Simulation summary

Crystal  Space group  Method  Result
tetragonal PbCd2Th  P4/mmm, no. 123  r2SCAN meta-GGA  product of resistivity and electron mean free path along the least favourable axis 16.2 ×10⁻¹⁶ Ω m²
monoclinic AlPt2Mg2  C2/c, no. 15  r2SCAN meta-GGA  product of resistivity and electron mean free path along the least favourable axis 33.0 ×10⁻¹⁶ Ω m²
orthorhombic Sn8Ni3La4  Pmm2, no. 25  r2SCAN meta-GGA  product of resistivity and electron mean free path along the least favourable axis 74.3 ×10⁻¹⁶ Ω m²
hexagonal CuTi4C3  P63/mmc, no. 194  r2SCAN meta-GGA  product of resistivity and electron mean free path along the least favourable axis 22.1 ×10⁻¹⁶ Ω m²; transport spin polarisation 4 %
hexagonal Sn2RhLa6  P-62m, no. 189  r2SCAN meta-GGA  product of resistivity and electron mean free path along the least favourable axis 56.0 ×10⁻¹⁶ Ω m²
trigonal Ga2Rh2ScLa  P-3m1, no. 164  r2SCAN meta-GGA  product of resistivity and electron mean free path along the least favourable axis 23.8 ×10⁻¹⁶ Ω m²
Mg4PdAgAu2  R-3m  r2SCAN meta-GGA  product of resistivity and electron mean free path along the least favourable axis 15.5 ×10⁻¹⁶ Ω m²
trigonal Ga3Ru4Ti2  P-3m1, no. 164  r2SCAN meta-GGA  product of resistivity and electron mean free path along the least favourable axis 30.7 ×10⁻¹⁶ Ω m²
CaY5Mg6  Immm  r2SCAN meta-GGA  product of resistivity and electron mean free path along the least favourable axis 22.6 ×10⁻¹⁶ Ω m²; transport spin polarisation 1 %
Sr3Ni2As3  Cmcm  r2SCAN meta-GGA  product of resistivity and electron mean free path along the least favourable axis 159 ×10⁻¹⁶ Ω m²
rhombohedral InZnRh4Sc2  R-3m, no. 166  r2SCAN meta-GGA  product of resistivity and electron mean free path along the least favourable axis 17.6 ×10⁻¹⁶ Ω m²
TiCuZn11  C2/m  r2SCAN meta-GGA  product of resistivity and electron mean free path along the least favourable axis 24.3 ×10⁻¹⁶ Ω m²